First-principles data

formula	symmetry	case	method	result
Na2ZnGeO4	C2221	(010) surface, 7.7 Å film	PBEsol	nearest-neighbor distance averaged over all atoms 1.888 Å; film thickness (nucleus to nucleus) 6.872 Å; shortest interatomic contact 1.687 Å
tin arsenide Sn4As3	R-3m, #166	V_Sn^{0} defect (6-fold site), supercell of 28 atoms	r2SCAN	average outward relaxation of the first-neighbor shell around the defect 0.056 Å; largest displacement of a host atom 0.118 Å